KNa3WO5 (potassium sodium tungsten oxide) (No. 12) was studied in an optimally tuned hybrid (PBE-based, with a spin-orbit correction), where its theoretical excess of the least direct gap over the band gap, by the optimally tuned hybrid equals 0.02 eV. ZrAg2TeO6 (No. 148) was studied in an optimally tuned hybrid (PBE-based, with a spin-orbit correction), where its theoretical excess of the least direct gap over the band gap, by the optimally tuned hybrid equals 0.07 eV.